Calculated properties

1. CoNiSi4 in Imma, neutral antisite Co on the Ni sublattice (site 1 of 2), 24-atom cell: GGA-PBE mean density of states in a window of roughly ±0.4 eV centred on EF 0.236 states/eV per atom